First-principles data

## diamond cubic Si (Fd-3m), Co on Si's site, net spin 1 μB at charge 0 and 2 μB at charge -1
HISS results
remark: may be a broken-symmetry spin state; such values missed their lab check
FWHM at 0 K of the luminescence from electron capture by a centre of charge 0: 0.12 eV
full width at half maximum of the emission band at 0 K for hole capture at charge -1: 0.10 eV